| Compound | Symmetry | System | Functional | Remark | Result | lab value |
|---|---|---|---|---|---|---|
| 4H-silicon carbide | P6₃mc | biaxially strained by -2.4% in the (0001) plane | DFT-HSE06 | - | calculated band gap E_g 3.04 eV | unstrained SiC (4H, P63mc): band gap 3.2 eV (300 K) |
| monoclinic Br₃CsPd | C2/m | - | PET-OMat-S (machine-learned potential) | - | VRH shear modulus G 2.51 GPa; VRH-averaged elastic modulus E 6.66 GPa; Poisson's ratio (Hill) 0.327; polycrystalline longitudinal sound velocity 1.578 km/s; transverse elastic wave velocity in the polycrystal 0.800 km/s; Debye temperature from elastic constants 77.69 K | - |
| Cs4KH5 | R-3m | - | DFT (LDA) | - | min. optical phonon freq. at Γ (imag. as negative) 23.29 1/cm | - |
| tetragonal MgRbSb | P4/nmm | - | DFT (LDA) | - | hole eff. mass (directional harmonic avg.) 0.460 m_e; VRH shear modulus G 14.69 GPa; VRH-averaged elastic modulus E 37.07 GPa; elastic tensor component C11 56.93 GPa; elastic tensor component C12 9.13 GPa | - |
| Ga7NP6 | I-4m2 | - | GFN1-xTB (tight binding) | - | min. optical phonon freq. at Γ (imag. as negative) 53.90 1/cm | - |
| monoclinic BaBrClH | Pm | - | DFT-r2SCAN | without LO-TO splitting | highest optical phonon frequency at Γ 4379 1/cm | - |
| orthorhombic ordered Rb₀.₅K₀.₅AuSe₀.₅S₀.₅ | Amm2 | biaxially strained by -1% in the (001) plane | DFT-HSE06 | - | calculated band gap E_g 2.82 eV | - |
| BaSrPBr | R3m | - | AFQMC | - | E_coh 3.908 eV/atom | - |
| tetragonal ordered W₀.₅Mo₀.₅Si₁.₇₅Ge₀.₂₅ | I4mm | at p = 4.5 GPa | r2SCAN+SOC | - | volume per atom 13.3 Å³ per atom | - |
| hexagonal AgAl₃Si₂Y₃ | P6̄2m | - | DFT-PBEsol | without LO-TO splitting | highest optical phonon frequency at Γ 301 1/cm | - |
| Hg4SiGe3Te4 | P3m1 | -2.25% biaxial strain in the (0001) plane, other dimensions held | r2SCAN+SOC | - | electronic DOS in a window of about ±0.4 eV centered on the Fermi energy 0.285 states/eV per atom; mean in-plane stress σ_∥ (positive = tensile) -0.960 GPa | - |
| SiO2 | C2 | -2.4% biaxial strain in the (010) plane, other dimensions held | DFT-r2SCAN | - | min. optical phonon freq. at Γ (imag. as negative) 40.02 1/cm | - |